Computed values

## RuMgLi2O4 (#10), neutral oxygen vacancy (next to 3 Li, 1 Mg and 2 Ru), 32-atom cell
HSE06 results
calculated widest gap near the Fermi level: 1.208 eV
calculated gap between filled and empty levels: 1.208 eV
net spin moment of the cell: 8 μB
largest spin moment on one atom: 1.418 μB